Simulation summary

[RPBE on rescaled rev-vdW-DF2 geometries] nitrogen in-diffusion at Ti(0001), 1.9 N atoms/nm², from its most stable site on the surface to that up to 2.15 Å deep (remark: the same calculation in rev-vdW-DF2 missed its lab check; magnetic, but relaxed without spin): overall classical barrier height (ZPE excluded) = 0.71 eV
[HISS] N vacancy in the vicinity of the a-Si₃N₄/a-Al₂O₃ interface, 3.1 Å into the amorphous Si3N4 from interface 2, at a site bonded to 3 Si (remark: one site in one model; not converged with the cell's size; the same calculation in HSE06 missed its lab check): trap energy ET − EV for the +1/-1 transition, with respect to the a-Si₃N₄ valence band = 3.24 eV